Calculated properties

the conversion of surface-bound RhCl(PF3)2 and BH2 into surface-bound Rh(PF3)2 and BH2Cl on Rh(100) was studied in harmonic transition-state theory on optB88-vdW//rev-vdW-DF2 (remark: the same calculation in rev-vdW-DF2 missed its lab check on barriers; a bond is so stretched that an adsorbate may be little more than its pieces; only an estimate, as no saddle converged; further bonds break past the saddle), where its base-10 logarithm of the per-site forward rate constant in s⁻¹ at 200 °C and unit coverages equals 3.3, its base-10 logarithm of the per-site forward rate constant in s⁻¹ at 300 °C and unit coverages equals 4.9 and its base-10 logarithm of the per-site forward rate constant in s⁻¹ at 400 °C and unit coverages equals 6.0.
the dissociation step *HCOOH → *HCO + *OH on O/Mo(110) with 10.7 O atoms per nm² already on the surface (1.12 nm² surface supercell) was studied in harmonic transition-state theory on r²SCAN+rVV10//rev-vdW-DF2 (remark: the same calculation in rev-vdW-DF2 missed its lab check on clean surfaces' barriers; the layer rearranges into a lower form than its reference; the layer has a lower arrangement that the search missed; the barrier may be far too high, as the path may not begin at the reactant's lowest pose; counts from the reactant's rearranged layer; the top may be too high, as its layer is in a higher form than the reactant's), where its decadic logarithm of the forward rate coefficient in s⁻¹ at 200 °C equals 7.7, its decadic logarithm of the forward rate coefficient in s⁻¹ at 300 °C equals 8.6 and its decadic logarithm of the forward rate coefficient in s⁻¹ at 400 °C equals 9.2.
Within harmonic transition-state theory on RPBE//rev-vdW-DF2, the reaction Ru(PhEt)* → Ru(cyclo[C(CH2CH2)CHCHCHCHCH])* + H* on Ru(10-15) (PhEt: ethylbenzene) (remark: an adsorbate's ring lies on the surface, and has nearly left its metal) is found to have a decadic logarithm of the forward rate coefficient in s⁻¹ at 200 °C of 9.3, a decadic logarithm of the forward rate coefficient in s⁻¹ at 300 °C of 9.9 and a decadic logarithm of the forward rate coefficient in s⁻¹ at 400 °C of 10.3.
Within harmonic transition-state theory on RPBE//rev-vdW-DF2, the reaction IrCp(CO)2* + O* → Ir(CO)2* + cyclo[CH(O)CHCHCHCH]* on Ir(211) precovered with 7.7 O per nm² (1.82 nm² surface supercell) (remark: an adsorbed state may be short-lived; a lower path, on which other bonds change too, may exist; only an estimate, as no saddle converged; may be too fast, as any rise to the separated fragments isn't counted) is found to have a base-10 logarithm of the per-site forward rate constant in s⁻¹ at 200 °C and unit coverages of -12.5, a base-10 logarithm of the per-site forward rate constant in s⁻¹ at 300 °C and unit coverages of -8.0 and a base-10 logarithm of the per-site forward rate constant in s⁻¹ at 400 °C and unit coverages of -4.8.